Simulation summary

Task: estimate the PBEsol result for Pd (+0.75% isotropic strain within the (111) plane).
Answer: electronic DOS in a window of about ±0.2 eV centered on the Fermi energy 2.207 states/eV per atom, mean Fermi velocity ⟨vF⟩ 2.963 10⁵ m/s, directionally averaged bare plasma frequency 7.425 eV, Drude plasma frequency for light polarized in the basal plane 7.328 eV, c-axis unscreened plasma energy 7.617 eV and direction-averaged ρλ 4.016 10⁻¹⁶ Ω m²
In the lab, unstrained Pd (Fm-3m) shows a plasma energy of 6.5 eV (crystalline, Drude range up to 0.16 eV, damping 0.16 eV, optical), a plasma energy of 6.5 eV (crystalline, Drude fit) and a plasma energy of 5.5 eV.

Q: What does HISS+SOC give for La6LuScO2 [Fm-3m] (-1% biaxial strain in the (001) plane)?
A: The electronic DOS in a window of about ±0.2 eV centered on the Fermi energy is 0.649 states/eV per atom, the E_strained − E_unstrained is 1.713 meV per atom and the direction-averaged in-plane stress σip (positive for tension) is -0.990 GPa.

Task: estimate the r2SCAN+D3(BJ) result for orthorhombic CdAlB4 [Immm, No. 71].
Answer: electronic DOS in a window of about ±0.2 eV centered on the Fermi energy 0.135 states/eV per atom

Task: estimate the r2SCAN result for tetragonal Sc3PdN [I4/mcm, No. 140].
Answer: electronic DOS in a window of about ±0.2 eV centered on the Fermi energy 0.976 states/eV per atom

Q: What does AM05 give for trigonal TaCrC [P3m1, No. 156] (+1.5% isotropic strain within the (11-20) plane)?
A: The electronic DOS in a window of about ±0.2 eV centered on the Fermi energy is 0.450 states/eV per atom, the mean Fermi velocity ⟨vF⟩ is 3.854 10⁵ m/s, the E_strained − E_unstrained is 8.749 meV per atom and the direction-averaged in-plane stress σip (positive for tension) is 7.937 GPa.

Task: estimate the r2SCAN+SOC result for rhombohedral HfGeS2 [R-3m, No. 166].
Answer: electronic DOS in a window of about ±0.2 eV centered on the Fermi energy 0.434 states/eV per atom and mean Fermi velocity ⟨vF⟩ 6.570 10⁵ m/s

Task: estimate the r2SCAN result for cubic Li2IrIn [F-43m, No. 216].
Answer: electronic DOS in a window of about ±0.2 eV centered on the Fermi energy 0.298 states/eV per atom, mean Fermi velocity ⟨vF⟩ 8.304 10⁵ m/s, directionally averaged bare plasma frequency 6.127 eV and direction-averaged ρλ 11.61 10⁻¹⁶ Ω m²

Task: estimate the r2SCAN+SOC result for Sc3C2 [P-3m1].
Answer: electronic DOS in a window of about ±0.2 eV centered on the Fermi energy 0.326 states/eV per atom

Q: What does BLYP give for tetragonal VCr2 [I4/mmm, No. 139]?
A: The electronic DOS in a window of about ±0.2 eV centered on the Fermi energy is 0.565 states/eV per atom and the mean Fermi velocity ⟨vF⟩ is 5.209 10⁵ m/s.

Task: estimate the r2SCAN result for rhombohedral ZnGePAs [R3m, No. 160] (P = 2 GPa).
Answer: electronic DOS in a window of about ±0.2 eV centered on the Fermi energy 0.041 states/eV per atom

Task: estimate the r2SCAN result for tetragonal CaMgZn2Al [I-4m2, No. 119] (-1.5% isotropic strain within the (001) plane).
Answer: electronic DOS in a window of about ±0.2 eV centered on the Fermi energy 0.469 states/eV per atom and direction-averaged in-plane stress σip (positive for tension) -1.317 GPa

Task: estimate the BEEF-vdW result for Pt2Al3 [I4/mmm] (on the lattice of Ru2Al3).
Answer: electronic DOS in a window of about ±0.2 eV centered on the Fermi energy 0.230 states/eV per atom, directionally averaged bare plasma frequency 6.131 eV, Drude plasma frequency for light polarized in the basal plane 6.497 eV, c-axis unscreened plasma energy 5.325 eV, direction-averaged ρλ 12.87 10⁻¹⁶ Ω m² and basal-plane resistivity scaling figure of merit (ρ0λ) 11.93 10⁻¹⁶ Ω m²

Q: What does r2SCAN give for BaPdInZn2 [I4mm] (on the lattice of BaPdInSn2)?
A: The electronic DOS in a window of about ±0.2 eV centered on the Fermi energy is 0.646 states/eV per atom, the directionally averaged bare plasma frequency is 3.858 eV, the Drude plasma frequency for light polarized in the basal plane is 4.133 eV, the c-axis unscreened plasma energy is 3.238 eV, the direction-averaged ρλ is 18.20 10⁻¹⁶ Ω m² and the basal-plane resistivity scaling figure of merit (ρ0λ) is 15.09 10⁻¹⁶ Ω m².

Q: What does LDA give for D022 VNi3 (shear strain of +3.38% between the [100] and [001] directions)?
A: The electronic DOS in a window of about ±0.2 eV centered on the Fermi energy is 0.648 states/eV per atom, the mean Fermi velocity ⟨vF⟩ is 2.805 10⁵ m/s, the E_strained − E_unstrained is 5.936 meV per atom and the shear stress τ is 5.375 GPa.

Q: What does r2SCAN+rVV10 give for orthorhombic NbNi3 [Pmmn, No. 59] (+1% axial strain in the [010] direction)?
A: The electronic DOS in a window of about ±0.2 eV centered on the Fermi energy is 0.633 states/eV per atom, the E_strained − E_unstrained is 1.128 meV per atom and the uniaxial stress (tension positive) is 2.974 GPa.

Q: What does LDA give for orthorhombic Zr2TiC3 [Immm, No. 71]?
A: The electronic DOS in a window of about ±0.2 eV centered on the Fermi energy is 0.158 states/eV per atom.